Computed values

## trigonal Ti6O (No. 162)
DFT-LDA results
D(E) averaged from about 0.2 eV below to about 0.2 eV above E_F: 0.741 states/eV per atom